[r²SCAN+D3(BJ)] TiS3 (P21/m), La substituting for Ti, 1 in 8: lattice parameter a = 5.012 Å, b-axis lattice constant = 3.503 Å, cell length c = 8.986 Å, average bond length at the dopant site (8 nearest neighbors) = 2.879 Å, volumetric strain based on volume per atom = 6.314 %
[DFT (PBEsol)] monoclinic tungsten diphosphide (WP2) (C2/m), Sn_{P} defect (8-fold site), 1 in 24: substitution energy E_sub = 1.8 eV
[DFT (LDA)] AmP (Fm-3m), (001) surface, 14.0 Å film: magnetic moment = 3.0 Bohr magnetons per atom
[rev-vdW-DF2] monoclinic molybdenum diarsenide (MoAs2) (C2/m), (010) face, 9.8 Å film (remark: doubtful: it includes the strain energy of another functional's geometry): surface energy σ = 1.6 J/m²
[DFT (PBEsol)] trigonal Fe4 Mo1 Ta1 (P-3m1) (remark: doubtful): K_0 = 251 GPa
[DFT (r2SCAN)] Cs2LiIrBr6 (P-3m1), Te substituting for Br, 1 in 18: calculated largest E_g near the Fermi energy = 0.961 eV, calculated highest occupied to lowest unoccupied eigenvalue gap = 0.460 eV
[BEEF-vdW] monoclinic Hf5 In1 N4 (C2/m): DOS within ~0.4 eV of E_F = 0.544 states/eV per atom
[DFT (LDA)] monoclinic Co4 Ge3 Si1 (Cm) (remark: doubtful: it includes the strain energy of another functional's geometry): ΔE_f = -0.4 eV per atom
[LDA+SOC] trigonal Br1 Rh1 Te1 (P3m1): lowest ω_opt(Γ) (< 0 if imaginary) = 121.5 cm-1
[rev-vdW-DF2] monoclinic Hf1 S3 Se3 Zr2 (Cm), two-dimensional crystal, 2 layers: calculated VBM–CBM gap = 0.6 eV
[DFT (PBEsol)] tetragonal Al1 Cu1 Ti4 (P4/mmm), neutral Va_{Cu} defect, 24-atom cell (remark: doubtful: the average over energy may be far from the value at the Fermi level itself, and can even change the other way): DOS within ~0.4 eV of E_F = 0.981 states/eV per atom
[BLYP] L21 ScCu2Ga, W_{Sc} defect, 1 in 8 (remark: doubtful: it includes the strain energy of another functional's geometry): substitution energy E_sub = 2.9 eV
[DFT (LDA)] tetragonal Al5 Ir4 Nb1 (P4/mmm), Ge_{Al} defect (site 3 of 3), 1 in 20: DOS within ~0.4 eV of E_F = 0.360 states/eV per atom
[DFT (r2SCAN)] tetragonal Ga4 In4 Mg1 (I4/mmm), (001) face, 9.4 Å film (remark: doubtful: it includes the strain energy of another functional's geometry): surface energy σ = 0.4 J/m²
[r²SCAN+rVV10] orthorhombic Co1 Ge2 Y1 (Cmcm), (100) face, 8.2 Å film: DOS within ~0.2 eV of E_F = 0.735 states/eV per atom
[r²SCAN+SOC] tetragonal Mo1 Nb1 (P4/nmm), (100) face, 4.5 Å film: vacuum work function = 4.4 eV
[DFT (PBEsol)] Ge2 Sn2 Sr1, slab cut parallel to the (11-20) plane, about 10 Å thick (on the ordered crystal's own axes), with Pb for the outermost Sn: DOS within ~0.2 eV of E_F = 0.539 states/eV per atom
[DFT (PBEsol)] Cr2 V3 W6, slab cut parallel to the (110) plane, about 8 Å thick (on the ordered crystal's own axes), with Mn for the outermost Cr: DOS within ~0.2 eV of E_F = 0.878 states/eV per atom, spin polarization near E_F = 5.11 %, maximum spin magnetic moment on a single atom = 2.662 μB
[v2-sregTM] trigonal Pt2 S3 Se3 Ta1 (P3m1), neutral Va_{S} defect (site 2 of 3), 36-atom cell: DOS within ~0.4 eV of E_F = 0.337 states/eV per atom
[DFT (r2SCAN)] tetragonal Al1 Cu3 Y2 Zn4 (P-4m2), neutral Al_{Y} defect, 40-atom cell: average outward movement of the atoms coordinating the defect site = -0.024 Å, maximum change in position of a host atom = 0.252 Å
[MS1] monoclinic C3 Hg1 K1 N3 S3 (P21/m), B_{C} defect (site 3 of 3), 1 in 12: total spin moment per cell = 1 μB, maximum spin magnetic moment on a single atom = 0.469 μB
[DFT (PBEsol)] orthorhombic Au6 Mg1 Zn5 (Immm), (001) face, 19.7 Å film: vacuum work function = 4.9 eV
[DFT (r2SCAN)] InAl3AsSb3 (Amm2), neutral Al-on-In antisite, 32-atom cell: average outward movement of the atoms coordinating the defect site = -0.129 Å, maximum change in position of a host atom = 0.134 Å
[LAK] hexagonal Ge1 Ru3 (P63/mmc): ΔE_f = 0.1 eV per atom
[DFT (r2SCAN)] orthorhombic As4 La5 Sb1 (Immm), Te_{As} defect (site 1 of 2), 1 in 12: lattice parameter a = 4.439 Å, b-axis lattice constant = 6.303 Å, cell length c = 22.28 Å, average bond length at the dopant site (6 nearest neighbors) = 3.276 Å, volumetric strain based on volume per atom = 0.861 %
[hybrid DFT (HSE06)] tetragonal Au1 Pt3 Zn2 (P4/mmm), (110) face, 6.0 Å film: calculated VBM–CBM gap = 0.0 eV
[DFT (r2SCAN)] monoclinic Cu1 In1 O8 W2 (P2), neutral W_{i} defect, 24-atom cell, from the pure elements: energy of formation = 3.9 eV
[DFT (PBEsol)] tetragonal Li1 O6 Ru1 Sr2 (I4/m), (100) face, 10.9 Å film: surface energy σ = 1.1 J/m²
[DFT (LDA)] tetragonal Ag1 Au1 Hf1 Zr1 (P4mm), neutral Zr_{Hf} defect, 32-atom cell: DOS within ~0.4 eV of E_F = 0.529 states/eV per atom
[N12-SX] K2Li2HfSe4 (C2/m), (010) surface, 4.0 Å film: EA = 1.6 eV
[DFT (r2SCAN)] rhombohedral Au1 Pd2 Si4 (R-3m), (10-11) face, 10.0 Å film: vacuum work function = 4.9 eV
[DFT (r2SCAN)] hexagonal Al3 Rh1 Sc3 Si2 (P-62m): lattice parameter a = 6.592 Å, cell length c = 4.057 Å, ρ = 4.078 g/cc, mean nearest-neighbour (NN) spacing = 2.629 Å, shortest nearest-neighbor distance = 2.562 Å